Q: What does PBEsol give for Ta4C3Si (Pmm2)?
A: The formation energy is -0.09 eV/atom.

Q: What does PBEsol+SOC give for cubic Nb₆SnBi (Pm3̄) (remark: doubtful: it includes the strain energy of another functional's geometry)?
A: The formation energy is -0.11 eV/atom.

Q: What does HSE06 give for orthorhombic Li₂Pb (Cmcm)?
A: The formation energy is -0.35 eV/atom.

Q: What does HSE06 give for tetragonal La₃Zn (P4/mmm) (remark: doubtful: it includes the strain energy of another functional's geometry)?
A: The formation energy is -0.16 eV/atom.

Q: What does HSE06 give for CuZr2N (R-3m) (remark: doubtful: it includes the strain energy of another functional's geometry)?
A: The formation energy is -0.91 eV/atom.

Task: estimate the r2SCAN+rVV10 result for trigonal Li₃Ag₂AuAt₆ (P31m) (remark: doubtful: it includes the strain energy of another functional's geometry).
Answer: formation energy -0.74 eV/atom

Task: estimate the PBEsol result for Ba2LaTaO6 (C2/m).
Answer: formation energy -3.21 eV/atom

Task: estimate the LDA result for rhombohedral CaMg₂P₂O₈ (R3̄) (remark: doubtful: it includes the strain energy of another functional's geometry).
Answer: formation energy -3.03 eV/atom

Task: estimate the r2SCAN+D3(BJ)-ATM result for rhombohedral In₆GaSbAs₆ (R3m).
Answer: formation energy -0.35 eV/atom

Q: What does PBEsol give for tetragonal WNb₂Rh₃ (P4/mmm)?
A: The formation energy is -0.35 eV/atom.

Q: What does SCAN give for cubic AuGaSn (F4̄3m) (remark: doubtful: it includes the strain energy of another functional's geometry)?
A: The formation energy is -0.22 eV/atom.

Task: estimate the HSE06 result for SrH4O2Cl2 (C2/m) (remark: doubtful: it relaxed to a cell whose proportions differ from the given one's by over 8%).
Answer: formation energy -1.60 eV/atom
When SrH4O2Cl2 (C2/c) is measured, the formation enthalpy is -1438 kJ/mol (298 K).